Within r2SCAN meta-GGA, the (3 1 -2) facet of monoclinic lanthanum bismuth oxide La3BiO6 (P21/c) is found to have a surface energy γ of 0.50 J m⁻². The (1 1 1) facet of cubic Zr-Ti-W compound ZrTiW4 (F-43m) was studied in r2SCAN meta-GGA, where its surface energy γ equals 3.24 J m⁻². Within r2SCAN meta-GGA, the (105) surface of AgZnInSe3 (I-42d) is found to have a surface energy γ of 0.38 J m⁻². Within r²SCAN+rVV10, the (0001) facet of rhombohedral Sr-Pt-Cu compound Sr2PtCu (R3m) is found to have a surface energy γ of 0.31 J m⁻². Within r2SCAN meta-GGA, the (011) surface of BaTe3O7 (P21/c) is found to have a surface energy γ of 0.35 J m⁻². Within r²SCAN+rVV10, the (1 1 0) facet of orthorhombic silver cadmium vanadium oxide AgCdVO4 (Pnma) is found to have a surface energy γ of 0.87 J m⁻². Within r2SCAN meta-GGA, the (2 1 0) facet of orthorhombic manganese iron germanide MnFe2Ge2 (Pmma) is found to have a surface energy γ of 1.53 J m⁻². The (1 1 6) facet of tetragonal Sr-Cd-Tl compound Sr4CdTl3 (I4/mmm) was studied in r²SCAN+rVV10 (remark: perhaps lowered by a distortion), where its surface energy γ equals 0.76 J m⁻². Within r2SCAN meta-GGA, the (2 2 1) facet of L12 MnZn3 (Pm-3m) is found to have a surface energy γ of 1.28 J m⁻². The (101) surface of Cd3SiO5 (P4/nmm) was studied in r2SCAN meta-GGA (remark: may be polar), where its surface energy γ equals 1.51 J m⁻². The (1 0 1) facet of tetragonal strontium iron oxide SrFeO4 (I41/a) was studied in r2SCAN meta-GGA, where its surface energy γ equals 0.93 J m⁻². The (0 0 1) facet of orthorhombic K-Ag-Au compound K2AgAu (Cmcm) was studied in r2SCAN meta-GGA, where its surface energy γ equals 0.31 J m⁻². Within r2SCAN meta-GGA, the (0001) facet of kappa-phase Hf9Mo4Co (NSP calculation) is found to have a surface energy γ of 2.35 J m⁻². The (1 3 0) facet of orthorhombic lead niobium oxide PbNbO3 (Imma) was studied in r2SCAN meta-GGA, where its surface energy γ equals 0.49 J m⁻². The (0 0 1) facet of tetragonal copper tantalum niobium telluride Cu6TaNbTe8 (P-4m2) was studied in r²SCAN+rVV10, where its surface energy γ equals 0.55 J m⁻². Within r²SCAN+rVV10, the (1 1 0) facet of tetragonal sodium indium sulfide NaInS2 (I-42d) is found to have a surface energy γ of 0.61 J m⁻². The (1 0 0) facet of half-Heusler MgPtSb was studied in r2SCAN meta-GGA, where its surface energy γ equals 1.13 J m⁻². The (1 1 0) facet of marcasite FeTe2 (NSP calculation) was studied in r2SCAN meta-GGA, where its surface energy γ equals 1.02 J m⁻². Within r2SCAN meta-GGA, the (1 0 1) facet of tetragonal Ta-Ni-Al compound Ta4NiAl (P4/mcc) (NSP calculation) is found to have a surface energy γ of 2.80 J m⁻². The (1 1 2) facet of tetragonal yttrium gold silicide YAu6Si2 (P4/mmm) was studied in r2SCAN meta-GGA, where its surface energy γ equals 0.91 J m⁻². Within r2SCAN meta-GGA, the (0 0 1) facet of orthorhombic hafnium palladium phosphide Hf2Pd3P3 (Pnma) is found to have a surface energy γ of 1.08 J m⁻². The (3 3 1) facet of cubic Cd4TeSe3 (P-43m) was studied in r²SCAN+rVV10, where its surface energy γ equals 0.54 J m⁻². The (2 0 1) facet of orthorhombic Ag2SnTe2S (Cmc21) was studied in r²SCAN+rVV10 (remark: perhaps lowered by a distortion), where its surface energy γ equals 0.38 J m⁻². Within r2SCAN meta-GGA, the (1 0 0) facet of orthorhombic Ni-Sn compound Ni3Sn2 (Pnma) (NSP calculation) is found to have a surface energy γ of 1.50 J m⁻².